With DFT-PBEsol, we obtain for Pb₃ZnSnS₅ [I4mm] (remark: doubtful: the gap is so narrow that the bands may be inverted) a hole effective mass (harmonic mean over directions) of 0.306 m₀. Calculations on Cu2InScO4 [P-3m1] with DFT-PBE (remark: doubtful) yield a hole effective mass (harmonic mean over directions) of 2.915 m₀. With DFT-PBEsol, we obtain for Sr₂GaNbO₆ [Fm3̄m] (remark: doubtful) a hole effective mass (harmonic mean over directions) of 1.180 m₀. With GLLB-SC, we obtain for tetragonal barium dioxide (+1% [100] uniaxial strain) (remark: doubtful) a hole effective mass (harmonic mean over directions) of 4.317 m₀. Calculations on Pb₃HfTi₂O₉ [P4mm] with DFT-r2SCAN (remark: doubtful: it relaxed to a cell whose proportions differ from the given one's by over 8%) yield a hole effective mass (harmonic mean over directions) of 0.543 m₀. With DFT-PBE, we obtain for BaPbTiSnO₆ [P4₂/mmc] (remark: doubtful) a hole effective mass (harmonic mean over directions) of 0.984 m₀. With DFT-PBE, we obtain for ordered CdS₀.₂₅Se₀.₂₅Te₀.₅ [Pm] a hole effective mass (harmonic mean over directions) of 0.183 m₀. Calculations on ordered CuIn₀.₇₅Al₀.₂₅O₂ [P2/m] (+0.5% [001] uniaxial strain) with DFT-PBEsol (remark: doubtful) yield a hole effective mass (harmonic mean over directions) of 3.096 m₀. Calculations on RbMg₄ScAs₄ [P2/m] with DFT (LDA) yield a hole effective mass (harmonic mean over directions) of 0.201 m₀. With DFT-PBEsol, we obtain for Y₂Sc₂InN₅ [C2/m] a hole effective mass (harmonic mean over directions) of 0.552 m₀. With rev-vdW-DF2, we obtain for tetragonal lead(II) titanate [P4mm] a hole effective mass (harmonic mean over directions) of 0.491 m₀. Calculations on ordered AlP₀.₅As₀.₂₅Sb₀.₂₅ [Pmm2] with DFT-PBEsol yield a hole effective mass (harmonic mean over directions) of 0.360 m₀, a polycrystalline shear modulus in the Voigt-Reuss-Hill approximation of 38.90 GPa, an E_VRH of 99.10 GPa, a Poisson's ratio (Voigt–Reuss–Hill average) of 0.274 and an estimated Vickers hardness (empirical correlation) of 5.874 GPa. Calculations on ordered K₀.₅Rb₀.₅YCdAs₂ [Cm] (under biaxial strain of +1.5% in the (001) plane) with DFT-PBEsol yield a hole effective mass (harmonic mean over directions) of 0.353 m₀, a strain energy E_s of 2.681 meV atom⁻¹ and a mean in-plane stress σ_∥ (positive = tensile) of 1.133 GPa. Calculations on ordered Cs₀.₅Rb₀.₅CdF₃ [Fm3̄m] with PW91 (remark: doubtful) yield a hole effective mass (harmonic mean over directions) of 1.020 m₀. Calculations on barium ditelluride [I4/mcm] (+2% biaxial (001) strain at constant perpendicular cell length) with DFT-PBE yield a hole effective mass (harmonic mean over directions) of 0.396 m₀, a strain energy E_s of 6.784 meV atom⁻¹ and a mean in-plane stress σ_∥ (positive = tensile) of 1.302 GPa. With DFT-r2SCAN, we obtain for B6N5P [Amm2] (remark: doubtful) a hole effective mass (harmonic mean over directions) of 0.396 m₀. Calculations on Be3CdS2Se2 [R3m] with DFT-PBEsol yield a hole effective mass (harmonic mean over directions) of 0.474 m₀. With DFT-PBEsol, we obtain for InAl3O6 [Pm] (remark: doubtful) a hole effective mass (harmonic mean over directions) of 2.538 m₀. Calculations on Ta₂VNbO₁₀ [Amm2] (under 20 GPa pressure) with MS2 (remark: doubtful) yield a hole effective mass (harmonic mean over directions) of 1.133 m₀. With DFT-PBE, we obtain for M'-YTaO4 [P2/c] (-1% uniaxial strain along [010]) a hole effective mass (harmonic mean over directions) of 1.998 m₀, a strain energy E_s of 0.539 meV atom⁻¹ and a σ (uniaxial, tension positive) of -1.159 GPa. Calculations on ordered GaTe₀.₇₅Se₀.₂₅ [P3m1] with PBE+D3(BJ) (remark: doubtful: the gap is so narrow that the bands may be inverted) yield a hole effective mass (harmonic mean over directions) of 0.130 m₀. Calculations on barium hydride iodide [P4/nmm] (+3.38% shear, axes [100] and [001]) with LDA (VWN) yield a hole effective mass (harmonic mean over directions) of 0.647 m₀. Calculations on SnWO5 [Pm] with DFT-PBE (remark: doubtful) yield a hole effective mass (harmonic mean over directions) of 2.183 m₀. With DFT-PBE, we obtain for Sr₂InNbS₆ [Pmm2] a hole effective mass (harmonic mean over directions) of 0.711 m₀. Calculations on beta-disodium disulfide (under biaxial strain of +2% in the (0001) plane) with DFT-PBEsol (remark: doubtful) yield a hole effective mass (harmonic mean over directions) of 0.929 m₀. With rev-vdW-DF2, we obtain for GeY₂Sb₂Te₇ [P3m1] (at the lattice parameters of GeBi₂Sb₂Te₇) a hole effective mass (harmonic mean over directions) of 0.404 m₀. With DFT-PBEsol, we obtain for Ge₂SiN₄ [Imma] (remark: doubtful) a hole effective mass (harmonic mean over directions) of 0.945 m₀. With DFT-PBEsol, we obtain for ZnN₂O₆ [Pa3̄] (-1.5% [111] uniaxial strain) (remark: doubtful) a hole effective mass (harmonic mean over directions) of 3.331 m₀. Calculations on Ca₃SiS [P3m1] with WC (remark: doubtful) yield a hole effective mass (harmonic mean over directions) of 0.728 m₀. With DFT-PBEsol, we obtain for K₂TaSbO₆ [P4/mmm] (remark: doubtful) a hole effective mass (harmonic mean over directions) of 1.209 m₀. Calculations on Pb₇Bi₄Se₁₃ [C2/m] (-0.5% [100] uniaxial strain) with DFT (LDA) yield a hole effective mass (harmonic mean over directions) of 0.923 m₀, a strain energy E_s of 0.100 meV atom⁻¹ and a σ (uniaxial, tension positive) of -0.230 GPa. With DFT (LDA), we obtain for β-Zr₂N₂S (+0.75% shear, axes [11̄00] and [112̄0]) a hole effective mass (harmonic mean over directions) of 0.449 m₀, a strain energy E_s of 0.178 meV atom⁻¹ and a shear component of the stress tensor of 0.503 GPa.